First-principles data

According to r2SCAN, Ir on Ti's site in TiSi2 (Fddd) (with a the shortest axis and c the longest) (remark: not checked against measurements) has a formation energy above that of the most favorable Ir site, at the Ti-rich extreme where the formation energy of a native defect falls to zero of 0.59 eV, a formation energy above that of the most favorable Ir site, at the Si-rich extreme where the formation energy of a native defect falls to zero of 0.00 eV and an E_f − E_f,min for Ir sites at mid-range chemical potentials of 0.00 eV. At the RPBE level, substitutional Ir on the Si site in cubic CoSi₂ (Fm3̄m, cubic) (remark: not checked against measurements) shows a formation energy above that of the most favorable Ir site, at the Co-rich extreme where the formation energy of a native defect falls to zero of 1.03 eV, a formation energy above that of the most favorable Ir site, at the Si-rich extreme where the formation energy of a native defect falls to zero of 2.39 eV and an E_f − E_f,min for Ir sites at mid-range chemical potentials of 1.71 eV. At the RPBE level, Ir on Ni's site in NiSi (Pnma) (remark: not checked against measurements) shows a formation energy above that of the most favorable Ir site, at the Ni-rich extreme where the formation energy of a native defect falls to zero of 0.00 eV, a formation energy above that of the most favorable Ir site, at the Si-rich extreme where the formation energy of a native defect falls to zero of 0.00 eV and an E_f − E_f,min for Ir sites at mid-range chemical potentials of 0.00 eV. At the r2SCAN level, substitutional Ir on the Si site in cubic CoSi (P2₁3, cubic) (remark: not checked against measurements; it's magnetic in only some functionals) shows a formation energy above that of the most favorable Ir site, at the Co-rich extreme where the formation energy of a native defect falls to zero of 0.82 eV, a formation energy above that of the most favorable Ir site, at the Si-rich extreme where the formation energy of a native defect falls to zero of 4.18 eV and an E_f − E_f,min for Ir sites at mid-range chemical potentials of 2.50 eV. According to PBEsol, substitutional Ir on the Al site in cubic AlRu (Pm3̄m, cubic) (remark: not checked against measurements; it's magnetic in only some functionals) has a formation energy above that of the most favorable Ir site, at the Ru-rich extreme where the formation energy of a native defect falls to zero of 0.75 eV, a formation energy above that of the most favorable Ir site, at the Al-rich extreme where the formation energy of a native defect falls to zero of 3.02 eV and an E_f − E_f,min for Ir sites at mid-range chemical potentials of 1.89 eV.